Simulation summary

formula  space group  system  theory  remark  3D migration energy barrier E_m without zero-point correction [eV]  E_m for 3D diffusion (incl. r2SCAN ZPE) [eV]
NbN  P-6m2  H diffusing interstitially  r²SCAN+rVV10 on rescaled r²SCAN geometries  not checked against measurements  2.25  2.26
Pd  Fm-3m  C migration by the interstitial mechanism  PBEsol on rescaled r²SCAN geometries  the same calculation in r2SCAN missed its lab check on diffusivities; run without spin, though r2SCAN would give the crystal moments  1.37  1.36